First-principles data

Within HSE, a N–Ca defect pair (N_O–Ca_Hf) in monoclinic hafnium oxide in P2₁/c (charge +1, spin 1, on the O site with 3 Hf at a mean 2.08 Å, about C1 symmetry, nucleus: Hf with 6 O at 2.04 to 2.20 Å and 1 N at 2.30 Å, 2.3 Å from the atom with the most spin) is found to have a net spin on the atom (in its Voronoi cell) of 0.017 electrons, a net p spin on the atom (in its PAW sphere) of 0.004 electrons and a net d spin on the atom (in its PAW sphere) of 0.006 electrons.